DFT results

* ZnF2(110) surface with one added formula unit of ZnF2, ligand transfer F* + Hhfac → hfac* + HF, which hands hfac to the added Zn atom (originally bonded to 5 F), 1.65 nm² surface cell: r²SCAN+rVV10 net Bader charge on the reacting Zn atom at the saddle point 1.50 e, net Bader charge on the reacting F atom at the saddle point -0.76 e, net Bader charge on the reacting H atom at the saddle point 0.70 e